Calculated properties

[r²SCAN+rVV10] InSiTe3 in P-31m, (0001) surface, ending in 3 Te over Si: E_surf = 0.14 J m-2